Computed values

Formula & Symmetry & Case & Functional & Result \\
\hline
rhombohedral AlSi$_{6}$P & R3m & - & r²SCAN & incompressibility 90 GPa \\
hexagonal Ba$_{3}$Ta$_{4}$O$_{12}$(11$\bar{2}$2) slab & P$\bar{6}$m2 & - & r²SCAN & surface energy per unit area 1.00 J m-2 \\
ZnBeTe2 & I-42d & (110) surface & r²SCAN+rVV10 & E$_{vac}$ − E$_{VBM}$ 5.47 eV \\
cubic Nb$_{6}$PtIn & Pm$\bar{3}$ & - & r²SCAN & incompressibility 187 GPa \\